Formula	Symmetry	Method	Magnetization M [μ_B/atom]
NaLiB2C2N2H6	P-3m1	HSE	0.00
antiperovskite Ti3AlN	-	r2SCAN+rVV10	0.00
Mg3P2	Ia-3	r²SCAN	0.00
BaCuS4	P4/m	r2SCAN+rVV10	0.00